Compound & Space group & Functional & Result \\
\hline
triclinic CsNa$_3$PbO$_4$ & P-1 & DFT (r2SCAN) & electron occupation of the 5p subshell per cesium atom 5.9; centroid of the occupied Cs 5p PDOS (E$_{VBM}$ = 0) -7.07 eV; electron occupation of the 6s subshell per lead atom 1.1; centroid of the occupied Pb 6s PDOS (E$_{VBM}$ = 0) -6.66 eV; electron occupation of the 6p subshell per lead atom 1.1; centroid of the occupied Pb 6p PDOS (E$_{VBM}$ = 0) -1.96 eV \\
orthorhombic YbPtZn & Pnma & DFT (r2SCAN) & electron occupation of the 5d subshell per ytterbium atom 2.1; centre of gravity of the occupied Yb 5d states with respect to the Fermi energy -3.36 eV; electron occupation of the 4f subshell per ytterbium atom 13.7; centre of gravity of the occupied Yb 4f states with respect to the Fermi energy -0.33 eV; electron occupation of the 5d subshell per platinum atom 9.2; centre of gravity of the occupied Pt 5d states with respect to the Fermi energy -3.42 eV \\
Rh2IrTe6 & C2/m & DFT (r2SCAN) & electron occupation of the 5p subshell per tellurium atom 4.0; centre of gravity of the occupied Te 5p states with respect to the Fermi energy -3.99 eV \\
BiAlS3 & P21/c & r2SCAN+rVV10 & electron occupation of the 6s subshell per bismuth atom 1.9; centroid of the occupied Bi 6s PDOS (E$_{VBM}$ = 0) -9.85 eV; electron occupation of the 6p subshell per bismuth atom 2.2; electron occupation of the 3p subshell per aluminum atom 1.7; electron occupation of the 3p subshell per sulfur atom 4.7; centroid of the occupied S 3p PDOS (E$_{VBM}$ = 0) -2.23 eV \\